First-principles data

At the vdW-DF3-opt2 level, Hf6PtAl2 (P-62m, hexagonal) shows a density of electronic states g(E) within roughly 0.2 eV on either side of the Fermi level of 0.864 states/eV per atom. According to MACE-MPA-0 (machine-learned potential), Zr5CN4 (P-6m2, hexagonal) has a bulk modulus K of 235 GPa. According to PET-OMat-S (machine-learned potential), TiAlAg2 (Cmcm, orthorhombic) has a bulk modulus K of 104 GPa. According to SCAN+rVV10, MgSc2Ir (P4/mmm, tetragonal) (remark: doubtful) has a mean carrier speed at the Fermi energy of 4.085 10⁵ m/s.